alpha-silicon nitride, lead atom occupying a silicon lattice site (PbSi), 6c site, 4-fold coordinated by nitrogen, average site–N distance 1.74 Å | HSE06 hybrid DFT | nearest-neighbour distance d_NN of Pb (neighbour: N), charge 0: 2.02 Å | Pb displacement from the ideal lattice site, charge state 0: 0.12 Å | nearest-neighbour distance d_NN of Pb (neighbour: N), charge -2: 2.25 Å | Pb displacement from the ideal lattice site, charge state -2: 1.98 Å